DFT results

r²SCAN predicts that the point defect V_Au⁰ (site 1 of 4) in triclinic Au₇Sb₃ (space group No. 2) (supercell size: 30 atoms, chemical potential limit: Au-rich) has a defect formation energy of -0.15 eV.
HSE06 gives a neutral Zn-on-Hf antisite in Hf2VZn (space group P4/mmm) (32-atom cell, from the pure elements) (remark: doubtful: it includes the strain energy of another functional's geometry) a defect formation energy of -6.29 eV.
r²SCAN predicts that a neutral Ti-on-Te antisite (next to 3 Hf) in a sheet of Hf2TiSe2Te4 (27-atom cell, from the pure elements) has a defect formation energy of 3.70 eV.
r²SCAN gives the point defect V_Ga⁰ (site 2 of 3) in triclinic InGa₆P₇ (space group No. 1) (28 atoms per supercell, pure elements as reference) a defect formation energy of 4.72 eV.
r2SCAN+rVV10 gives the point defect V_Ni⁰ in orthorhombic MoNiB₂ (space group No. 62) (32 atoms per supercell, pure elements as reference) a defect formation energy of 1.64 eV.
SevenNet-l3i5 (machine-learned potential) predicts that the point defect Krᵢ⁰ in trigonal SrRuIrO₆ (space group No. 149) (27 atoms per supercell, pure elements as reference) has a defect formation energy of 5.24 eV.
PBEsol gives the point defect V_Mg⁰ (next to 2 Ca, 9 Mg and 1 Pd) in triclinic CaMg₁₁Pd (space group No. 2) (26 atoms per supercell, pure elements as reference) a defect formation energy of 0.84 eV.
r²SCAN gives the point defect V_Sr⁰ (next to 2 Ga and 5 Zn) in orthorhombic Sr₄Zn₃Ga (space group No. 25) (32 atoms per supercell, pure elements as reference) a defect formation energy of 1.77 eV.
r2SCAN+SOC predicts that the point defect Au_Ca⁰ in hexagonal Ca₂AuCuP₂ (space group No. 187) (24 atoms per supercell, pure elements as reference) has a defect formation energy of 3.50 eV.
r2SCAN+D3(BJ) predicts that a neutral Al interstitial in In5AlAs6 (space group P-1) (36-atom cell, from the pure elements) (remark: doubtful: it includes the strain energy of another functional's geometry) has a defect formation energy of -0.67 eV.
PBEsol predicts that the point defect Oᵢ⁰ in monoclinic MgPt₅Ag₂ (space group No. 12) (32 atoms per supercell, pure elements as reference) has a defect formation energy of 1.08 eV.
SG4 gives a neutral Cu-on-Zn antisite in Cu3Zn (space group C2/m) (32-atom cell, Zn-rich) (remark: doubtful: it includes the strain energy of another functional's geometry) a defect formation energy of 0.43 eV.
r²SCAN predicts that the point defect V_Hf⁰ (site 1 of 3) in tetragonal MgHf₃Pd₄ (space group No. 123) (32 atoms per supercell, pure elements as reference) has a defect formation energy of 1.38 eV.
r²SCAN predicts that a neutral Ru-on-W antisite in WRu3Ge4 (space group R3) (32-atom cell, from the pure elements) has a defect formation energy of -1.05 eV.
PBEsol gives the point defect V_S⁰ (site 2 of 3) in a sheet of TiSnS₃Se (36 atoms per supercell, pure elements as reference) a defect formation energy of 0.18 eV.
PBEsol predicts that the point defect Te_Sb⁰ in triclinic La₆Sb₂AsTe₃ (space group No. 2) (36 atoms per supercell, pure elements as reference) has a defect formation energy of -0.63 eV.
HSE06 predicts that the point defect Ag_Sn⁰ in monoclinic Ag₂SnBiTe₄ (space group No. 10) (32 atoms per supercell, pure elements as reference) (remark: doubtful: it includes the strain energy of another functional's geometry) has a defect formation energy of 0.90 eV.
MACE-MPA-0 (machine-learned potential) gives a neutral Zn vacancy in HfTiZn2 (space group Fm-3m) (32-atom cell, from the pure elements) a defect formation energy of 1.68 eV.
PBEsol gives a neutral Sc vacancy (next to 1 Ga, 4 Ru, 6 Sc and 3 Sn) in Sc4Ru2GaSn (space group R-3m) (32-atom cell, from the pure elements) a defect formation energy of 1.58 eV.
PBEsol gives the point defect Bᵢ⁰ in tetragonal Sr₂AuIn₇ (space group No. 99) (30 atoms per supercell, pure elements as reference) a defect formation energy of 2.74 eV.
PBEsol predicts that a neutral S-on-Cd antisite in CdZn3S2Se2 (space group Pm) (32-atom cell, from the pure elements) has a defect formation energy of 3.12 eV.
HSE06 gives a neutral Ti vacancy (site 6 of 7) in Ti7VC2N6 (space group P1) (32-atom cell, from the pure elements) (remark: doubtful: it includes the strain energy of another functional's geometry) a defect formation energy of 5.28 eV.
MACE-MPA-0 (machine-learned potential) gives a neutral Te interstitial in Nb2W2STe7 (space group P3m1) (36-atom cell, from the pure elements) (remark: doubtful: it includes the strain energy of another functional's geometry) a defect formation energy of 2.18 eV.
vdW-DF-cx gives the point defect V_Ge⁰ (next to 4 Nb, 1 Sc and 4 Y) in tetragonal YScNb₂Ge₂ (space group No. 99) (24 atoms per supercell, pure elements as reference) (remark: doubtful: it includes the strain energy of another functional's geometry) a defect formation energy of 3.96 eV.